First-principles data

| compound | space group | case | theory | remark | result |
|---|---|---|---|---|---|
| SrCa5Zn4 | P4/mmm | (101) surface, 10.8 Å film | r2SCAN meta-GGA | - | surface energy per unit area 0.76 J/m² |
| SrRhPdP2 | I-4m2 | (100) facet, t_film = 4.1 Å | DFT (PBEsol) | - | work function Φ 3.54 eV |
| La6In2NO | Fm-3m | C_i[0] center, supercell size: 40 atoms | HSE06 hybrid DFT | - | density of states within about 0.4 eV of the Fermi energy 0.392 states/eV per atom |
| NpNi2Ge2 | I4/mmm | (100) surface, 8.0 Å film | DFT (PBEsol) | not the ground state | surface energy per unit area 1.68 J/m² |